Calculated properties

DFT (PBEsol) run on B1 Ga4 Sb5 (I-4) finished: volume per atom = 26.0 A^3/atom